monoclinic HfO$_{2}$ (space group P2$_{1}$/c, no. 14), F on the O site paired with H at an interstitial site, charge -2, on the O site with 4 Hf at 2.14 to 2.25 Å by DFT (r2SCAN) => Bader charge of Hf (one atom 1.8 Å from the defect's centre) 2.60 e, Bader charge of Hf (one atom 1.9 Å from the defect's centre) 2.44 e, Bader charge of O (one atom 2.3 Å from the defect's centre) -1.33 e, Bader charge of Hf (one atom 2.4 Å from the defect's centre) 2.19 e, Bader charge of Hf (one atom 2.5 Å from the defect's centre) 2.27 e, Bader charge of O (one atom 2.7 Å from the defect's centre) -1.36 e